Computed values

formula  space group  system  theory  remark  defect formation enthalpy ΔH_f [eV]
TiNi9Zn2  P4/mmm  neutral vacant zinc site, 48-atom cell, from the pure elements  r2SCAN+rVV10  doubtful: it includes the strain energy of another functional's geometry  2.62
HfTiN  P3m1  neutral vacant hafnium site, 27-atom cell, from the pure elements  HSE06  doubtful: it includes the strain energy of another functional's geometry  3.76
Sc4Pd2Al  R-3m  neutral aluminum self-interstitial, 28-atom cell, from the pure elements  HSE06  doubtful: it includes the strain energy of another functional's geometry  -1.10
ordered Hf0.5Zr1.5N  P-3m1  neutral vacant nitrogen site (next to 2 Hf and 4 Zr), 36-atom cell, from the pure elements  r2SCAN+SOC  doubtful: it includes the strain energy of another functional's geometry  4.13
Ag3SbTe4  C2/m  neutral silver-on-tellurium antisite defect (next to 4 Ag and 2 Sb), 24-atom cell, from the pure elements  OFR2  doubtful: it includes the strain energy of another functional's geometry  0.97
Heusler HfNi2Al  Fm-3m  neutral Al vacancy, 32-atom cell, from the pure elements  LDA  -  3.36
Ca4Cu  Pm-3m  neutral calcium self-interstitial, 40-atom cell, Cu-rich  PBEsol  doubtful: the cells may differ in a second way, such as a distortion that only some of them made, so their differences needn't come from the stated change  0.42
MoNi3  Pm-3n  neutral vacant nickel site, 32-atom cell, Ni-rich  r2SCAN  -  1.40
KLi6IrO6  R-3m  neutral iridium-on-lithium antisite defect, 28-atom cell, from the pure elements  OFR2  doubtful: it includes the strain energy of another functional's geometry  4.85
TaNb5As2P4  Cm  neutral Nb vacancy (site 3 of 5), 36-atom cell, from the pure elements  r2SCAN  -  4.77
SbTe5  P2/m  neutral vacant tellurium site (next to 6 Te), 48-atom cell, Sb-rich  r2SCAN  -  0.68
Au2Cu3  R-3m  neutral Cu vacancy, 35-atom cell, Cu-rich  r2SCAN  -  0.45
Cr2Ru  Fd-3m  neutral vacant chromium site, 24-atom cell, Ru-rich  r2SCAN  -  1.84
InAl7N8  Pm  neutral N vacancy (site 5 of 8), 32-atom cell, from the pure elements  HSE06  doubtful: it includes the strain energy of another functional's geometry  5.94
Ni2AgTe3  P-3m1  neutral Ag vacancy, 36-atom cell, from the pure elements  MACE-MPA-0 (machine-learned potential)  -  0.13
Pb7S4Se3  C2/m  neutral S-on-Se antisite (site 1 of 2), 42-atom cell, from the pure elements  HSE06  -  0.09
Rb2Li2ZrTe4  C2  neutral Rb vacancy, 36-atom cell, from the pure elements  PBEsol  -  2.93
GaGeSb  P-3m1  neutral Ge vacancy, 24-atom cell, from the pure elements  rVV10  doubtful: it includes the strain energy of another functional's geometry  0.83
K3Cu3P2  R-3m  neutral helium interstitial, 32-atom cell, from the pure elements  r2SCAN  -  0.74
Mg14YSn  P-6m2  neutral Mg vacancy (next to 10 Mg and 2 Y), 32-atom cell, from the pure elements  PET-OMAD-S (machine-learned potential)  -  1.06
ordered Sn0.5GeSi1.5N4  R3m  neutral germanium-on-silicon antisite defect, 28-atom cell, from the pure elements  LDA  doubtful: it includes the strain energy of another functional's geometry  2.53
Y8GaGe3Te4  R-3m  neutral germanium-on-tellurium antisite defect (site 2 of 2), 32-atom cell, from the pure elements  r2SCAN  -  2.66
VMo2NbO8  Cmmm  neutral vacant molybdenum site, 24-atom cell, from the pure elements  HSE06  not the ground state; doubtful: it includes the strain energy of another functional's geometry  3.69
ordered W0.8Mo0.2S2  R3m  neutral vacant sulfur site (site 6 of 10), 45-atom cell, from the pure elements  r2SCAN+D3(BJ)-ATM  -  3.24
Pt3In  P6_3/mmc  neutral vacant platinum site, 24-atom cell, In-rich  PET-OMat-S (machine-learned potential)  -  0.38
Cs2TaF2Br4  C2/m  neutral vacant fluorine site, 36-atom cell, from the pure elements  vdW-DF2  doubtful: it includes the strain energy of another functional's geometry  6.08
CdHg6Te7  P1  neutral cadmium-on-mercury antisite defect (site 4 of 6), 28-atom cell, from the pure elements  AM05  doubtful: it includes the strain energy of another functional's geometry  -0.24
W11Mo5  Pm  neutral W vacancy (site 3 of 8), 32-atom cell, W-rich  PBEsol  doubtful  3.44
MgY2ScC  P4/mmm  neutral C vacancy, 30-atom cell, from the pure elements  HSE06  doubtful: it includes the strain energy of another functional's geometry  1.00
CuF3 (copper trifluoride)  -  neutral vacant fluorine site in a sheet, 32-atom cell, F-rich  PBEsol  doubtful: two programs disagree under PBEsol  1.54
K2Cd3SnP4  P1  neutral copper interstitial, 30-atom cell, from the pure elements  optB86b-vdW  doubtful: it includes the strain energy of another functional's geometry  0.92
In3GaP4  R3m  neutral Ga vacancy (site 1 of 2), 48-atom cell, from the pure elements  SG4  doubtful: it includes the strain energy of another functional's geometry  4.18